Simulation summary

| Crystal | Symmetry | Method | Result |
|---|---|---|---|
| Be₈Se₉ | C2/c | HSE06 | computed band gap 2.23 eV |
| Ni₅Si₃ | Pbam | a learned potential | MLIP-relaxed energy of the most stable alternative polymorph from a structure search relative to the MLIP-relaxed crystal -18 meV per atom |